At the r2SCAN+U level, Ba2La2Co4O11 [Pmmm] shows a density of 6.61 g/cm3, a formation energy ΔEcp relative to the most competing phases of 18 meV atom⁻¹ and a Fermi-level density of states of 0.11 per eV per atom.
At the DFT-r2SCAN level, HgZn3Se4 [Pmn21] shows a density of 6.10 g/cm3, a formation energy ΔEcp relative to the most competing phases of 11 meV atom⁻¹ and an E_coh per atom of 2.57 eV/atom.